{"compound": "Rh14Sr5B10", "space_group": "Fmmm, #69", "system": "(113) surface plane", "method": "r2SCAN", "surface energy [J/m2]": 1.72}
{"compound": "SnCdAg2Se3S", "space_group": "Cm, #8", "system": "(001) surface plane", "method": "r2SCAN+rVV10", "remark": "may be polar", "surface energy [J/m2]": 0.88}
{"compound": "RhGeS", "space_group": "P2_1/c, #14", "system": "(001) surface plane", "method": "r2SCAN", "surface energy [J/m2]": 0.87}
{"compound": "HgMg2Te3", "space_group": "Imm2, #44", "system": "(132) surface plane", "method": "r2SCAN", "surface energy [J/m2]": 0.30}
{"compound": "Hf3Sc2Ge4", "space_group": "P2_1/c, #14", "system": "(100) surface plane", "method": "r2SCAN", "surface energy [J/m2]": 1.41}
{"compound": "La3Pd2In3", "space_group": "P-62m", "system": "(11-20) surface", "method": "r2SCAN", "surface energy [J/m2]": 0.96}
{"compound": "PdNa2P", "space_group": "Cmcm, #63", "system": "(110) surface plane", "method": "PBEsol", "surface energy [J/m2]": 0.45}
{"compound": "Sn2HgCaP4", "space_group": "I-4, #82", "system": "(001) surface plane", "method": "r2SCAN+rVV10", "remark": "may be polar", "surface energy [J/m2]": 0.75}
{"compound": "Mg3Sc6O", "space_group": "R-3m, #166", "system": "(01-12) surface plane", "method": "r2SCAN", "surface energy [J/m2]": 1.03}
{"compound": "Ba3As2P", "space_group": "P-62m", "system": "(10-11) surface", "method": "r2SCAN", "surface energy [J/m2]": 0.61}
{"compound": "TiSn4O10", "space_group": "P-1", "system": "(012) surface", "method": "r2SCAN+rVV10", "surface energy [J/m2]": 1.58}
{"compound": "PdTeCl2", "space_group": "P-1, #2", "system": "(11-1) surface plane", "method": "r2SCAN+rVV10", "surface energy [J/m2]": 0.26}
{"compound": "Fe4LuB", "space_group": "P6/mmm, #191", "system": "(10-10) surface plane", "method": "r2SCAN", "surface energy [J/m2]": 2.26}
{"compound": "Cu3NaO2", "space_group": "Ibam, #72", "system": "(010) surface plane", "method": "r2SCAN+U", "remark": "may be polar", "surface energy [J/m2]": 1.81}
{"compound": "NaCl-type thorium mononitride", "system": "(100) surface plane", "method": "r2SCAN", "surface energy [J/m2]": 1.25}
{"compound": "La3CS2", "space_group": "C2/m, #12", "system": "(10-1) surface plane", "method": "r2SCAN", "surface energy [J/m2]": 0.64}
{"compound": "Ta3TiB4", "space_group": "Cm, #8", "system": "(11-1) surface plane", "method": "r2SCAN", "surface energy [J/m2]": 3.50}
{"compound": "SnPdRh", "space_group": "Pnma, #62", "system": "(201) surface plane", "method": "r2SCAN", "surface energy [J/m2]": 1.41}
{"compound": "SnHgK2Te4", "space_group": "I-42m, #121", "system": "(211) surface plane", "method": "r2SCAN", "surface energy [J/m2]": 0.26}
{"compound": "tantalum hemicarbide (Ta2C)", "space_group": "P-31m, #162", "system": "(11-21) surface plane", "method": "r2SCAN", "surface energy [J/m2]": 2.93}
{"compound": "ilmenite-type magnesium metagermanate", "system": "(0001) surface plane", "method": "r2SCAN+U", "surface energy [J/m2]": 1.14}
{"compound": "olivine-type SnMg2S4", "system": "(121) surface plane", "method": "r2SCAN+rVV10", "surface energy [J/m2]": 0.66}
{"compound": "Tm2CaTe4", "space_group": "P2/m, #10", "system": "(110) surface plane", "method": "r2SCAN", "surface energy [J/m2]": 0.48}
{"compound": "SrLaZnRuO6", "space_group": "P21", "system": "(011) surface", "method": "r2SCAN", "surface energy [J/m2]": 1.17}